crystal & system & method & remark & result \\
\hline
5-layer stack of WSe2 in AbA CaC BcB CaC AcA stacking & sites lettered from the bottom, anions in capitals & rev-vdW-DF2 & not checked against measurements & valence band edge E_v relative to the vacuum above the top surface -5.101 eV; energy of the conduction band bottom with the top-side vacuum level set to zero -4.047 eV \\
8-layer MoS2 slab with the stacking sequence AbA BcB CaC AbA BcB CaC AbA BcB & sites lettered from the bottom, anions in capitals & rev-vdW-DF2 & not checked against measurements & valence band edge E_v relative to the vacuum above the top surface -5.621 eV; energy of the conduction band bottom with the top-side vacuum level set to zero -4.919 eV \\
a bilayer of H-MoSTe (S-Mo-Te from the bottom) on WSe2 in AbA CaC stacking & sites lettered from the bottom, anions in capitals, strained to a common lattice & LDA & not checked against measurements & valence band edge E_v relative to the vacuum above the top surface -3.784 eV; energy of the conduction band bottom with the top-side vacuum level set to zero -3.543 eV \\
van der Waals stack of two oppositely oriented PtS2 monolayers in the AbC AcB arrangement & at -2% biaxial strain, sites lettered from the bottom, anions in capitals & rev-vdW-DF2 with spin-orbit coupling & not checked against measurements & energy of the top of the valence band measured from the vacuum level on the upper side, at 0.29 of the distance from Γ to K -5.951 eV; fraction of the VBM state localized on layer 1 from the bottom 57 %; fraction of the VBM state localized on layer 2 from the bottom 43 %; E_C − E_vac,top at 0.71 of the Γ→K path -4.875 eV; share of the CBM partial charge density in layer 1 from the bottom 30 %; share of the CBM partial charge density in layer 2 from the bottom 70 % \\
single-layer SnS with the SnS structure & at +2% strain along the armchair axis with the other axis held, relaxed from a polar start & LDA & not checked against measurements & valence band edge E_v relative to the vacuum above the top surface -4.653 eV; energy of the conduction band bottom with the top-side vacuum level set to zero -3.458 eV \\
single-layer GeSe with the SnS-type structure & at +2% strain along the zigzag axis with the other axis held, relaxed from a polar start & LDA & not checked against measurements & valence band edge E_v relative to the vacuum above the top surface -4.659 eV; energy of the conduction band bottom with the top-side vacuum level set to zero -3.741 eV \\
heterostructure of monolayer MoS2 on polar monolayer CuInP2Se6 & 2×2 on 1×1 cells, the polar layer strained to fit, the polar layer's dipole towards MoS2, which lies on its side with the Cu & rev-vdW-DF2 with spin-orbit coupling & not checked against measurements & valence band maximum relative to the vacuum above (at Γ in the supercell's folded zone) -5.494 eV; fraction of the VBM state localized on layer 1 from the bottom 99 %; fraction of the VBM state localized on layer 2 from the bottom 1 %; conduction band edge E_c at the supercell Γ point with respect to the vacuum above the slab -4.495 eV; share of the CBM partial charge density in layer 1 from the bottom 96 %; share of the CBM partial charge density in layer 2 from the bottom 4 % \\
a 3-layer stack of GaSe in AbbA CaaC AccA stacking & sites lettered from the bottom, anions in capitals & rev-vdW-DF2 with spin-orbit coupling & not checked against measurements & energy of the top of the valence band measured from the vacuum level on the upper side, at 0.11 of the distance from Γ to K -5.491 eV; fraction of the VBM state localized on layer 1 from the bottom 28 %; fraction of the VBM state localized on layer 2 from the bottom 48 %; fraction of the VBM state localized on layer 3 from the bottom 24 %; E_CBM at Γ w.r.t. the vacuum above the top surface -4.351 eV; share of the CBM partial charge density in layer 1 from the bottom 30 % \\
stack of α-In2Se3-type In2S3 (fourfold side down), α-In2Se3-type In2S3 (fourfold side up) and α-In2Se3-type In2S3 (fourfold side up) (bottom to top) in AbBcA BaCcB CbAaC stacking & sites lettered from the bottom, anions in capitals & HSE06 on r2SCAN+rVV10 geometries & not checked against measurements & energy of the top of the valence band measured from the vacuum level on the upper side, at 0.39 of the distance from Γ to K -4.289 eV; fraction of the VBM state localized on layer 1 from the bottom 50 %; fraction of the VBM state localized on layer 2 from the bottom 50 %; fraction of the VBM state localized on layer 3 from the bottom 0.00 %; E_CBM at Γ w.r.t. the vacuum above the top surface -3.954 eV; share of the CBM partial charge density in layer 1 from the bottom 0.00 % \\
antiparallel bilayer of SnS2 on H-MoTe2 in AbA CbA stacking & sites lettered from the bottom, anions in capitals, strained to a common lattice & rev-vdW-DF2 with spin-orbit coupling & not checked against measurements; rough, as the gap is nearly or fully closed & valence-band maximum (VBM) at K vs. vacuum above the slab -5.317 eV; fraction of the VBM state localized on layer 1 from the bottom 99 %; fraction of the VBM state localized on layer 2 from the bottom 1 %; M-point conduction-band minimum (CBM) measured from the upper-surface vacuum level -5.259 eV; share of the CBM partial charge density in layer 1 from the bottom 14 %; share of the CBM partial charge density in layer 2 from the bottom 86 % \\
5-layer stack of WS2 in AbA BcB CaC AbA BaB stacking & sites lettered from the bottom, anions in capitals & rev-vdW-DF2 & not checked against measurements & valence band edge E_v relative to the vacuum above the top surface -5.407 eV; energy of the conduction band bottom with the top-side vacuum level set to zero -4.360 eV \\
4-layer stack of InSe in AbbA BccB CbbC BaaB stacking & sites lettered from the bottom, anions in capitals & r2SCAN+rVV10 & not checked against measurements & energy of the top of the valence band measured from the vacuum level on the upper side, at 0.11 of the distance from Γ to K -5.732 eV; fraction of the VBM state localized on layer 1 from the bottom 16 %; fraction of the VBM state localized on layer 2 from the bottom 34 %; fraction of the VBM state localized on layer 3 from the bottom 35 %; fraction of the VBM state localized on layer 4 from the bottom 15 %; E_CBM at Γ w.r.t. the vacuum above the top surface -4.547 eV \\